First-principles data

Pt6CdAl in P4/mmm | PBEsol | calculated band-gap energy: 0.0 eV
MoNi₇ in No. 187, ε_biax = -1% in the (0001) plane | HSE06 | calculated band-gap energy: 0.0 eV
LaPd₅ in No. 216 | HSE06 | calculated band-gap energy: 0.0 eV
Hf₂TiS₆ in No. 148, under 2 GPa | rev-vdW-DF2 | calculated band-gap energy: 0.2 eV
chalcopyrite CdSnAs2 in I-42d | LAK | calculated band-gap energy: 0.3 eV [experiment: band gap = 0.26 eV (chalcopyrite, 298 K)]
LiLuNiSi in No. 216 | PBEsol | calculated band-gap energy: 0.7 eV
CsVAs₂O₇ in No. 5, ε_biax = +3% in the (010) plane | CAM-B3LYP | calculated band-gap energy: 6.8 eV
TeAsCl in P3m1 | GLLB-SC | calculated band-gap energy: 2.0 eV
Ruddlesden–Popper Li₂SrNb₂O₇ in No. 139, ε_biax = +0.5% in the (001) plane | r2SCAN | calculated band-gap energy: 2.0 eV
Ti₂V₃Mo in No. 166 | LDA | calculated band-gap energy: 0.0 eV
BaSr3Mg4Bi4S2 in Amm2 | HSE06 | calculated band-gap energy: 0.5 eV
SiGe in No. 187 | HSE03 | calculated band-gap energy: 0.8 eV [experiment: Si0.5Ge0.5 (alloy, amorphous): optical gap = 1.43 eV (film, hydrogenated a-Si,Ge:H, about 50 at.% Ge, magnetron sputtered, Tauc plot)]
AgCuBi in I4/mmm, +2.4% uniaxial strain along [100] | HSEsol | calculated band-gap energy: 0.0 eV
Ba₂LaTaO₆ in No. 12 | HSE06 | calculated band-gap energy: 5.1 eV
C₁₀H₁₂N₂ in No. 14, under 1.5 GPa | CAM-B3LYP | calculated band-gap energy: 7.9 eV
PbS₂ in No. 186 | HSE06 | calculated band-gap energy: 0.7 eV
Fe₂CoNiGe₈ in No. 71, ε_biax = -1.6% in the (010) plane | HSE12s | calculated band-gap energy: 0.0 eV
C₃H₅AuClN in No. 11 | DSH | calculated band-gap energy: 6.7 eV
In₅GaP₆ in No. 156, ε_biax = -2% in the (0001) plane | HSE06@PBE | calculated band-gap energy: 1.3 eV
CoPtNi₃Al₃ in No. 38 | HSE06 | calculated band-gap energy: 0.0 eV
Ru₂Ni₃Al₃Si₂ in No. 38, ε_biax = +1% in the (001) plane | PBEsol+DMFT | calculated band-gap energy: 0.0 eV
Zr₆ZnSb₂ in No. 189 | PBEsol | calculated band-gap energy: 0.0 eV
Li4SnSiS6 in P1, +1.5% uniaxial strain along [100] | PBEsol | calculated band-gap energy: 2.4 eV
V₁₀NbW in No. 10 | HSEsol | calculated band-gap energy: 0.0 eV